First-principles data

Within DFT-PBEsol, monoclinic Cu$_{3}$InGa$_{2}$Te$_{6}$ (space group Cm, no. 8) is found to have a density of states within about 0.4 eV of the Fermi energy of 0.182 states/eV per atom, a G$_{Hill}$ of 19.21 GPa, a Young's modulus E in the Hill approximation of 51.38 GPa, a maximum phonon frequency at Γ (simulation cell) of 224.9 cm⁻¹, an alloy formation enthalpy from the R3m parent compounds CuGaTe$_{2}$ and CuInTe$_{2}$ of 0.049 meV per atom and a ν$_{H}$ of 0.338.
trigonal Sn$_{6}$STe$_{5}$ (space group P$\bar{3}$m1, no. 164) (same cell size and shape as Pb$_{6}$STe$_{5}$) was studied in DFT-PBEsol (remark: doubtful), where its density of states within about 0.4 eV of the Fermi energy equals 0.094 states/eV per atom.
tetragonal AuAgSn$_{4}$ (space group P4/mmm, no. 123) was studied in HISS, where its density of states within about 0.4 eV of the Fermi energy equals 0.386 states/eV per atom.
Within SG4, NbRu (space group Pmmn) is found to have a density of states within about 0.4 eV of the Fermi energy of 1.204 states/eV per atom, a ħω_p (directional average) of 6.197 eV and a direction-averaged resistivity scaling figure of merit (ρ$_{0λ}$) of 5.792 10⁻¹⁶ Ω m².
trigonal Ta$_{2}$TiCo$_{9}$ (space group P$\bar{3}$m1, no. 164) was studied in DFT-PBEsol, where its density of states within about 0.4 eV of the Fermi energy equals 1.188 states/eV per atom.
orthorhombic LaHfGe (space group Fmmm, no. 69) was studied in DFT-HSE06, where its density of states within about 0.4 eV of the Fermi energy equals 0.954 states/eV per atom.
Within optB88-vdW, orthorhombic Zr$_{3}$PdPt$_{2}$Zn$_{3}$In$_{3}$ (space group Imm2, no. 44) (at 10 GPa) is found to have a density of states within about 0.4 eV of the Fermi energy of 0.354 states/eV per atom.
Within DFT-PBEsol, tetragonal Ba$_{2}$Sr$_{2}$CuPdO$_{4}$Se$_{2}$ (space group I$\bar{4}$m2, no. 119) is found to have a density of states within about 0.4 eV of the Fermi energy of 0.591 states/eV per atom, a G$_{Hill}$ of 33.40 GPa, a Young's modulus E in the Hill approximation of 85.96 GPa, a maximum phonon frequency at Γ (simulation cell) of 538.4 cm⁻¹, a ν$_{H}$ of 0.287 and a polycrystalline P-wave velocity of 4.264 km/s.
orthorhombic Y$_{4}$AsBi$_{3}$ (space group Cmmm, no. 65) was studied in DFT (LDA), where its density of states within about 0.4 eV of the Fermi energy equals 0.180 states/eV per atom.
Within HSE03, orthorhombic V$_{8}$NiPd (space group Cmmm, no. 65) is found to have a density of states within about 0.4 eV of the Fermi energy of 0.982 states/eV per atom.
Within r2SCAN+SOC, tetragonal ordered Hf$_{2.5}$Zr$_{0.5}$As$_{4}$ (space group I$\bar{4}$, no. 82) is found to have a density of states within about 0.4 eV of the Fermi energy of 0.170 states/eV per atom and an alloy formation enthalpy from the I$\bar{4}$3d parent compounds Hf$_{3}$As$_{4}$ and Zr$_{3}$As$_{4}$ of -0.037 meV per atom.
orthorhombic Pb$_{3}$CdSn$_{2}$Te$_{6}$ (space group Amm2, no. 38) was studied in MS-PBEl, where its density of states within about 0.4 eV of the Fermi energy equals 0.139 states/eV per atom.
TiMo3S2Se6 (space group P3m1) (-4.5% biaxial strain in the (0001) plane, other dimensions held) was studied in DFT (LDA), where its density of states within about 0.4 eV of the Fermi energy equals 0.217 states/eV per atom.
cubic V$_{4}$SiS$_{8}$ (space group F$\bar{4}$3m, no. 216) (same cell size and shape as V$_{4}$SiSe$_{8}$) was studied in DFT-r2SCAN, where its density of states within about 0.4 eV of the Fermi energy equals 0.343 states/eV per atom, its near-E$_{F}$ spin polarization equals -60.70 % and its largest atomic spin magnetic moment equals 1.012 μ_B.
rhombohedral Hf$_{2}$TaV$_{3}$N$_{6}$ (space group R32, no. 155) was studied in r2SCAN-L, where its density of states within about 0.4 eV of the Fermi energy equals 0.443 states/eV per atom.
Within DFT-PBEsol, tetragonal FeNi$_{2}$CuN (space group P4/mmm, no. 123) is found to have a density of states within about 0.4 eV of the Fermi energy of 0.944 states/eV per atom, a near-E$_{F}$ spin polarization of -38.17 %, a maximum phonon frequency at Γ (simulation cell) of 730.4 cm⁻¹ and a largest atomic spin magnetic moment of 2.167 μ_B.
Within DFT-r2SCAN, WMo2Cr (space group P4mm) is found to have a density of states within about 0.4 eV of the Fermi energy of 0.565 states/eV per atom.
Within DFT-HSE06, Fe6Co4NiPd (space group C2/m) (remark: doubtful: it relaxed to a cell whose proportions differ from the given one's by over 8%) is found to have a density of states within about 0.4 eV of the Fermi energy of 0.311 states/eV per atom, a near-E$_{F}$ spin polarization of -30.50 % and a largest atomic spin magnetic moment of 3.498 μ_B.
2H-gold was studied in DFT-PBEsol, where its density of states within about 0.4 eV of the Fermi energy equals 0.323 states/eV per atom.
Within DFT (LDA), orthorhombic Al$_{2}$TaNbSe$_{8}$ (space group Immm, no. 71) is found to have a density of states within about 0.4 eV of the Fermi energy of 0.256 states/eV per atom.
Within DFT-PBEsol, tetragonal LaCeY$_{6}$Ag$_{4}$ (space group I4/mmm, no. 139) (remark: doubtful: the average over energy may be far from the value at the Fermi level itself, and can even change the other way) is found to have a density of states within about 0.4 eV of the Fermi energy of 1.469 states/eV per atom.
orthorhombic Ta$_{6}$Cd$_{3}$Ag (space group Amm2, no. 38) was studied in optPBE-vdW, where its density of states within about 0.4 eV of the Fermi energy equals 0.590 states/eV per atom.
Sr2AgAuCu2Si4 (space group C222) was studied in DFT-PBEsol, where its density of states within about 0.4 eV of the Fermi energy equals 0.322 states/eV per atom, its G$_{Hill}$ equals 52.02 GPa, its Young's modulus E in the Hill approximation equals 131.6 GPa, its maximum phonon frequency at Γ (simulation cell) equals 377.6 cm⁻¹, its alloy formation enthalpy from the I$\bar{4}$m2 parent compounds SrAuCuSi$_{2}$ and SrAgCuSi$_{2}$ equals -0.738 meV per atom and its ν$_{H}$ equals 0.265.
hexagonal LaCo$_{3}$Cu$_{2}$ (space group P6/mmm, no. 191) was studied in DFT-PBEsol, where its density of states within about 0.4 eV of the Fermi energy equals 0.937 states/eV per atom, its near-E$_{F}$ spin polarization equals -55.12 % and its largest atomic spin magnetic moment equals 1.324 μ_B.
orthorhombic Ta$_{2}$NbPtS$_{8}$ (space group Pmm2, no. 25) was studied in r2SCAN+D3(BJ), where its density of states within about 0.4 eV of the Fermi energy equals 0.517 states/eV per atom.
Within HSE12s, orthorhombic ordered Ba$_{2}$Zn$_{0.5}$Cd$_{0.5}$ (space group Cmmm, no. 65) is found to have a density of states within about 0.4 eV of the Fermi energy of 0.932 states/eV per atom.
Within HISS, InGeGaSe3 (space group Fmm2) is found to have a density of states within about 0.4 eV of the Fermi energy of 0.253 states/eV per atom.
Within DFT-r2SCAN, orthorhombic Co$_{6}$Zn$_{3}$SnPb$_{2}$ (space group Immm, no. 71) is found to have a density of states within about 0.4 eV of the Fermi energy of 0.728 states/eV per atom, a near-E$_{F}$ spin polarization of -33.22 %, a maximum phonon frequency at Γ (simulation cell) of 223.1 cm⁻¹, a largest atomic spin magnetic moment of 0.855 μ_B and an alloy formation enthalpy from the Fm$\bar{3}$m parent compounds Co$_{2}$ZnSn and Co$_{2}$ZnPb of 1.277 meV per atom.
rhombohedral Ti$_{3}$NbRu (space group R3m, no. 160) was studied in DFT-PBEsol, where its density of states within about 0.4 eV of the Fermi energy equals 1.088 states/eV per atom, its G$_{Hill}$ equals 63.35 GPa, its Young's modulus E in the Hill approximation equals 168.1 GPa, its maximum phonon frequency at Γ (simulation cell) equals 255.3 cm⁻¹, its alloy formation enthalpy from the R$\bar{3}$m parent compounds Ti$_{4}$Ru and Nb$_{4}$Ru equals -4.543 meV per atom and its ν$_{H}$ equals 0.327.
monoclinic Ga$_{2}$InNAs$_{2}$ (space group Cm, no. 8) was studied in r2SCAN+rVV10, where its density of states within about 0.4 eV of the Fermi energy equals 0.057 states/eV per atom.
Within DFT-HSE06, V2MnIr2Ru (space group I4mm) is found to have a density of states within about 0.4 eV of the Fermi energy of 0.294 states/eV per atom, a near-E$_{F}$ spin polarization of 81.51 % and a largest atomic spin magnetic moment of 4.261 μ_B.
Within DFT-r2SCAN, tetragonal Ca$_{10}$CuAg (space group I4/mmm, no. 139) ((110)-plane biaxial strain: -2.4%) is found to have a density of states within about 0.4 eV of the Fermi energy of 0.949 states/eV per atom, an E$_{strained}$ − E$_{unstrained}$ of 6.018 meV per atom and a ⟨σ$_{∥}$⟩ (tension positive) of -1.140 GPa.